Formula & Space group & Case & Theory & Remark & Highest zone-center phonon [cm⁻¹] \\
\hline
Cs1 In1 S2 & R-3m, rhombohedral & - & AM05 & without LO-TO splitting & 273 \\
Mg1 S3 Se1 Zn3 & R3m, rhombohedral & - & r2SCAN & without LO-TO splitting & 382 \\
HfZrSi & Ima2 & - & PBEsol & without LO-TO splitting & 348 \\
Al2 Mo1 Zn1 & I-4m2, tetragonal & - & HSE06 & without LO-TO splitting & 360 \\
Br2 Hf1 I4 Tl2 & C2/m, monoclinic & - & HSE06 & without LO-TO splitting & 199 \\
Ir1 Nb2 Pt5 & I4/mmm, tetragonal & - & PET-OMat-S (machine-learned potential) & without LO-TO splitting & 168 \\
Cu1 I2 Rb3 & Immm, orthorhombic & +1.5% (001) biaxial strain & LDA+U & without LO-TO splitting & 89 \\
Ga2 In1 Sr1 Zn1 & Imm2, orthorhombic & - & HSE06 & without LO-TO splitting & 218 \\
Al1 Co2 Si2 & P-3m1, trigonal & +1.5% equibiaxial strain in (10-10), other strain components zero & r2SCAN & without LO-TO splitting & 408 \\
As1 Bi2 P1 Sc4 & P2/m, monoclinic & under 1 GPa & r2SCAN & without LO-TO splitting & 286 \\
Zn5Si & P-62m & - & PET-OMat-S (machine-learned potential) & without LO-TO splitting & 216 \\
F1 H1 Na1 & C2/m, monoclinic & - & PBEsol & without LO-TO splitting & 4060 \\
Pd2Ag2Zn & I4/mmm & - & r2SCAN & without LO-TO splitting & 214 \\
Cd2 Hg1 Te4 Zn1 & P3m1, trigonal & - & r2SCAN & without LO-TO splitting & 179 \\
Hf1 O6 Sn2 & P-31m, trigonal & - & HSE06 & without LO-TO splitting & 733 \\
In2 O3 S3 Si2 & P1, triclinic & - & r2SCAN & without LO-TO splitting & 877 \\
CuAgHgSnS4 & I-4 & - & LDA & without LO-TO splitting & 334 \\
Pd1 Sn2 & Fm-3m, cubic & +1.5% axial strain in the [001] direction & HSE06 & doubtful: the k-mesh, or the interpolation on it, may be too coarse; without LO-TO splitting & 140 \\
Bi2 Ca1 Zr1 & R-3m, rhombohedral & -2.4% axial strain in the [1-100] direction & PET-OMat-S (machine-learned potential) & without LO-TO splitting & 173 \\
Ag2WSe4 & I-42m & - & LDA & without LO-TO splitting & 289 \\
PtCu2Al & F-43m & - & vdW-DF3-opt1 & without LO-TO splitting & 283 \\
O8 Sr3 Ta2 & R-3m, rhombohedral & using the Ba$_{3}$Ta$_{2}$O$_{8}$ cell parameters & r2SCAN & without LO-TO splitting & 840 \\
Zr2AuCu & Pmm2 & - & PET-OMat-S (machine-learned potential) & without LO-TO splitting & 192 \\
Bi1 Br5 I1 In1 K2 & P1, triclinic & - & r2SCAN & without LO-TO splitting & 145 \\